Computed values

According to DFT-r2SCAN, LaPtRhSn2 (#129) has a nearest neighbours (Rh–Sn) of 2.63 Å, a nearest neighbours (Pt–Sn) of 2.64 Å and a nearest neighbours (La–Pt) of 3.45 Å.